Computed values

According to HSE06+D3(BJ), interstitial O near the interface of amorphous HfO2 on monolayer WSe2 (0.1 Å into the monolayer WSe2 from interface 1, bonded to 1 Hf + 1 Se at charge 0, bonded to 3 Hf at charge -2) (remark: one site in one model; one charge is only metastable; includes a wider rearrangement of the stack; the defect moves or rebonds away from this site; not converged with the cell's size; its depth differs with its charge; this method missed its lab check) has an ε(0/-2) − E_VBM (monolayer WSe₂) of -0.26 eV, a (0/-2) transition level below the conduction band minimum of monolayer WSe₂ of 2.01 eV, a trap energy ET − EV for the 0/-2 transition, with respect to the a-HfO₂ valence band of 2.10 eV, a (0/-2) charge transition level below the CBM of amorphous HfO₂ of 3.45 eV, an ε(-1/-2) − E_VBM (monolayer WSe₂) of -1.25 eV and a (-1/-2) transition level below the conduction band minimum of monolayer WSe₂ of 3.00 eV.